DFT results

| formula | space group | theory | result |
|---|---|---|---|
| BaCu2Sn2 | I4/mmm | DFT (r2SCAN) | computed fundamental gap including spin–orbit effects 0.00 eV |
| Sc-Rh-Ga-Al compound Sc2Rh2GaAl3 | #8 | DFT (r2SCAN) | Vzz at the Ga nucleus 4.32 ×10²¹ V/m²; gallium electric field gradient (EFG) asymmetry parameter 0.04; magnitude of CQ(Ga) 17.9 MHz; highest nuclear quadrupole resonance frequency of gallium 8.94 MHz |